DFT results

ferroelectric orthorhombic hafnia by PBE => relative energy (fluorite-type polymorph taken as zero) -55.66 meV per atom
anatase-type zirconium dioxide (I4_1/amd, no. 141) by LDA (remark: doubtful: it includes the strain energy of another functional's geometry) => relative energy (fluorite-type polymorph taken as zero) 56.27 meV per atom
CeO2 (I41/amd) by PBEsol => relative energy (fluorite-type polymorph taken as zero) 199.3 meV per atom
calcium fluoride (Pmc2_1, no. 26) by PBE (remark: doubtful: it includes the strain energy of another functional's geometry) => relative energy (fluorite-type polymorph taken as zero) 184.3 meV per atom
strontium fluoride (P4_2/mnm, no. 136) by PBEsol (remark: doubtful: it includes the strain energy of another functional's geometry) => relative energy (fluorite-type polymorph taken as zero) 108.6 meV per atom
ThO2 (P42/mnm) by LDA => relative energy (fluorite-type polymorph taken as zero) 283.9 meV per atom